{"compound": "SiH2CH3 on the CO-modified CoSi2(111) slab (silicon termination, initial CO surface density 3.6 per nm²)", "system": "supercell area of 1.12 nm²", "method": "rev-vdW-DF2", "remark": "this method missed its lab check on clean surfaces", "formation energy taking CH4(g), SiH4(g) and H2(g) as reference states [eV]": -0.44, "coverage-induced change in adsorption energy from the clean surface (positive if weaker) [eV]": 0.19}
{"compound": "interstitial H defect near the a-SiO2/β-Ga2O3 interface with (-201) orientation", "system": "5.2 Å into the β-Ga2O3 from interface 2, bonded to 1 O at charge +1, bonded to 2 Ga at charge -1, Fermi level at the VBM of β-Ga2O3, against H2 molecules", "method": "hybrid DFT (HSE06)", "remark": "one site in one model; not checked against measurements", "formation energy (q = -1) [eV]": 5.08}
{"compound": "Ga-site vacancy close to the interface of SiO2 on the polar GaN faces", "system": "0.6 Å into the GaN from interface 1, the Ga face, (0001), of GaN against SiO2, at a site bonded to 3 N + 1 O, Fermi level at the VBM of GaN, against α-Ga", "method": "hybrid DFT (HSE06)", "remark": "one site in one model; includes a wider rearrangement of the stack; the carrier is trapped on other atoms nearby; a hybrid's energy for a metal is a doubtful reference; not checked against measurements", "formation energy (q = +2) [eV]": 2.28, "formation energy (q = 0) [eV]": 6.01}
{"compound": "Zr(C2H5)Cp2Cl adsorbed on Al-terminated D023-ZrAl3(110)", "method": "r2SCAN+rVV10//rev-vdW-DF2", "remark": "the same calculation in rev-vdW-DF2 missed its lab check", "E_f (vs. Zr(s), CH4(g), HCl(g), H2(g)) [eV]": 9.70}